Computed values

At the HSE level, CaPbTi2O6 (space group Amm2) shows a maximum directional lattice thermal conductivity κ_lat at room temperature (BTE with HSE06 force constants) of 4.93 W m⁻¹ K⁻¹. At the HSE level, Ba3As2P (space group P-62m, hexagonal) (temperature: 300) shows a maximum directional lattice thermal conductivity κ_lat at room temperature (BTE with HSE06 force constants) of 2.41 W m⁻¹ K⁻¹, an orientation-averaged phonon thermal conductivity at room temperature excluding phonon-isotope scattering (BTE with the HSE06 hybrid functional) of 2.40 W m⁻¹ K⁻¹, a proportion of heat-carrying phonon scattering due to 4-phonon interactions at room temperature (Peierls-Boltzmann equation, HSE06 hybrid functional) of 5.9 %, a mean free path above which phonons carry half of the heat at room temperature (Boltzmann transport, HSE06) of 26.8 nm, a 300 K lattice thermal conductivity (LTC) along a from the Peierls–Boltzmann equation using HSE06 of 2.41 W m⁻¹ K⁻¹ and a κ_lat along the b axis at room temperature from the phonon Boltzmann equation in HSE06 of 2.41 W m⁻¹ K⁻¹.